| formula | space group | system | theory | remark | result |
|---|---|---|---|---|---|
| orthorhombic RhPdCuS4 (101) surface | No. 74 | a half layer of Rh termination above Cu | DFT-r2SCAN | - | work function 4.95 eV |
| baddeleyite (zirconium oxide) | - | germanium replacing zirconium adjacent to carbon replacing oxygen | DFT-r2SCAN | some electrons of C_O–Ge_Zr(-4) may be the host's own | metastable transition level above valence band (-3/-4) 3.99 eV |